DFT results

compound & space group & theory & direct contribution to the absorption coefficient at 589 nm [per μm] \\
\hline
C16H21ClNRu & P-1 & r2SCAN+rVV10 shifted to the HSE06 gap & 4.2 \\
Ag$_2$Na$_3$KP$_2$ & Pm & r2SCAN shifted to the HSE06 gap & 24 \\
Ag$_5$SrF$_8$ & I-4m2 & r2SCAN shifted to the HSE06 gap & 8.1 \\
Ag$_3$AsF$_{12}$ & P-1 & r2SCAN shifted to the HSE06 gap & 34 \\
BaTeSe & C2 & r2SCAN+rVV10 shifted to the HSE06 gap & 41 \\
Mn$_2$Tl$_2$Br$_7$ & P-1 & r2SCAN+U+rVV10 shifted to the HSE06 gap & 18 \\
TcTaS$_4$ & Pm & r2SCAN+rVV10 shifted to the HSE06 gap & 32 \\
Mo$_3$WSe$_2$S$_6$ & P-6m2 & r2SCAN+rVV10 shifted to the HSE06 gap & 7.3 \\